DFT results

PBEsol on rescaled r2SCAN geometries gives interstitial Br in N1 Ta1 [No. 187] (Br kicks out one N and occupies its site, Br2 partial pressure of 1 bar, neglecting compound formation) (remark: not checked against measurements; the small cell strains the interstitial, raising its energy) a log10 of the solubility in Br atoms per host atom (100 °C) of -158.9, a log10 of the solubility in Br atoms per host atom (400 °C) of -90.3 and a log10 of the solubility in Br atoms per host atom (800 °C) of -58.5.